Calculated properties

Compound & System & Functional & Remark & Result \\
\hline
gaseous SbCl2(OtBu) & name: (tert-butoxo)dichloroantimony & ωB97M-V//ωB97X-D3(BJ) & not checked against measurements & vertical ionisation energy (VIE) 10.15 eV; EA (adiabatic) 1.56 eV; anion vertical electron detachment energy (VEDE) 3.25 eV \\
gaseous NiMe2(cod) & name: (1,5-cyclooctadiene)dimethylnickel & PBE0-D3(BJ)//ωB97X-D3(BJ) & not checked against measurements; the double hybrid and the other functionals disagree & vertical ionisation energy (VIE) 6.67 eV; EA (adiabatic) 0.57 eV \\
gaseous Mg(SiMe3)Cl & name: chloro(trimethylsilyl)magnesium & B2GP-PLYP-D3(BJ)//ωB97X-D3(BJ) & not checked against measurements & vertical ionisation energy (VIE) 8.51 eV; adiabatic ionization potential 7.83 eV; EA (adiabatic) 0.60 eV; anion vertical electron detachment energy (VEDE) 1.22 eV \\
gaseous Hf(allyl)(NMe2)3 & name: (allyl)tris(dimethylamido)hafnium & r²SCAN-D4//ωB97X-D3(BJ) & not checked against measurements & vertical ionisation energy (VIE) 6.65 eV; adiabatic ionization potential 6.33 eV; EA (adiabatic) 0.14 eV; anion vertical electron detachment energy (VEDE) 0.87 eV \\
gaseous LaCl3(SMe2) & name: trichloro(dimethyl sulfide)lanthanum & CCSD(T)//ωB97X-D3(BJ) & not checked against measurements & vertical ionisation energy (VIE) 10.44 eV; adiabatic ionization potential 9.01 eV; VEA 0.29 eV; EA (adiabatic) 0.87 eV; anion vertical electron detachment energy (VEDE) 1.26 eV \\
gaseous Mn(iPr-amd)2 & name: bis(N,N'-diisopropylacetamidinato)manganese & B2GP-PLYP-D3(BJ)//ωB97X-D3(BJ) & not checked against measurements & vertical ionisation energy (VIE) 6.98 eV; adiabatic ionization potential 6.14 eV \\
gaseous TeH(OtBu) & name: (tert-butoxo)hydridotellurium & r²SCAN-D4//ωB97X-D3(BJ) & not checked against measurements & vertical ionisation energy (VIE) 8.11 eV; EA (adiabatic) 0.97 eV; anion vertical electron detachment energy (VEDE) 1.87 eV \\
gaseous Mo(CO)(PMe3) & name: carbonyl(trimethylphosphine)molybdenum & CCSD(T)//ωB97X-D3(BJ) & not checked against measurements & vertical ionisation energy (VIE) 6.13 eV; VEA 0.69 eV \\
gaseous CoF(iPr-amd) & name: (N,N'-diisopropylacetamidinato)fluorocobalt & PBE0-D3(BJ)//ωB97X-D3(BJ) & not checked against measurements; not a one-electron transition, so may not be a spectrum's first strong band & vertical ionisation energy (VIE) 7.57 eV \\
gaseous IrCp(CO)(thf) & name: carbonyl(cyclopentadienyl)(tetrahydrofuran)iridium & B2GP-PLYP-D3(BJ)//ωB97X-D3(BJ) & not checked against measurements & vertical ionisation energy (VIE) 6.17 eV; adiabatic ionization potential 5.96 eV; AEA (anion consists of loosely bound fragments) 0.82 eV; vertical photodetachment energy of the anion (loosely associated fragments) 2.25 eV \\
gaseous WCl5(NEt2) & name: pentachloro(diethylamido)tungsten & ωB97M-V//ωB97X-D3(BJ) & not checked against measurements & vertical ionisation energy (VIE) 9.51 eV \\
gaseous Mo(C4H6)(CO)2 & name: (butadiene)dicarbonylmolybdenum & CCSD(T)//ωB97X-D3(BJ) & not checked against measurements & vertical ionisation energy (VIE) 7.40 eV; VEA 1.18 eV; EA (adiabatic) 1.44 eV; anion vertical electron detachment energy (VEDE) 1.78 eV \\
gaseous SiMe3(CH2tBu) & name: trimethyl(neopentyl)silane & CCSD(T)//ωB97X-D3(BJ) & not checked against measurements & vertical ionisation energy (VIE) 9.84 eV; adiabatic ionization potential 8.82 eV \\
gaseous MgH(NiPr2) & name: (diisopropylamido)hydridomagnesium & CCSD(T)//ωB97X-D3(BJ) & not checked against measurements & vertical ionisation energy (VIE) 7.38 eV; adiabatic ionization potential 7.10 eV \\
gaseous MoO2Cl2(OH2) & name: aquadichlorodioxomolybdenum & CCSD(T)//ωB97X-D3(BJ) & not checked against measurements & vertical ionisation energy (VIE) 11.68 eV; adiabatic ionization potential 10.48 eV; VEA 1.13 eV; AEA (anion consists of loosely bound fragments) 2.59 eV; vertical photodetachment energy of the anion (loosely associated fragments) 3.32 eV \\
gaseous GaCp3 & name: tris(cyclopentadienyl)gallium & ωB97M-V//ωB97X-D3(BJ) & not checked against measurements & vertical ionisation energy (VIE) 8.12 eV; adiabatic ionization potential with rearrangement of the cation 7.52 eV; EA (adiabatic) 0.79 eV; anion vertical electron detachment energy (VEDE) 1.88 eV \\
gaseous Mg(OAc)2 & name: bis(acetato)magnesium & CCSD(T)//ωB97X-D3(BJ) & not checked against measurements & vertical ionisation energy (VIE) 11.20 eV; adiabatic ionization potential with rearrangement of the cation 10.07 eV \\
gaseous LaH(NMe2)2 & name: bis(dimethylamido)hydridolanthanum & CCSD(T)//ωB97X-D3(BJ) & not checked against measurements & vertical ionisation energy (VIE) 7.63 eV; adiabatic ionization potential 6.93 eV; VEA 0.32 eV; EA (adiabatic) 0.45 eV; anion vertical electron detachment energy (VEDE) 0.57 eV \\
gaseous Se(tBu)2 & name: bis(tert-butyl)selenium & PBE0-D3(BJ)//ωB97X-D3(BJ) & - & vertical ionisation energy (VIE) 7.65 eV \\
gaseous AlMe2(CH2SiMe3) & name: dimethyl(trimethylsilylmethyl)aluminium & CCSD(T)//ωB97X-D3(BJ) & - & vertical ionisation energy (VIE) 9.15 eV; adiabatic ionization potential 8.32 eV \\
gaseous SiCl3(NHtBu) & name: (tert-butylamino)trichlorosilane & CCSD(T)//ωB97X-D3(BJ) & not checked against measurements & vertical ionisation energy (VIE) 9.55 eV; adiabatic ionization potential 8.96 eV; EA (adiabatic) 0.16 eV; anion vertical electron detachment energy (VEDE) 2.36 eV \\
gaseous AsMe2(tBu) & name: (tert-butyl)dimethylarsine & B2GP-PLYP-D3(BJ)//ωB97X-D3(BJ) & - & vertical ionisation energy (VIE) 8.22 eV; adiabatic ionization potential 7.61 eV \\
gaseous Mg(OH)(Me-amd) & name: (N,N'-dimethylacetamidinato)(hydroxo)magnesium & CCSD(T)//ωB97X-D3(BJ) & not checked against measurements & vertical ionisation energy (VIE) 7.89 eV; adiabatic ionization potential 7.65 eV \\
gaseous PhCF3 & name: trifluoromethylbenzene & CCSD(T)//ωB97X-D3(BJ) & - & vertical ionisation energy (VIE) 9.93 eV; adiabatic ionization potential 9.66 eV \\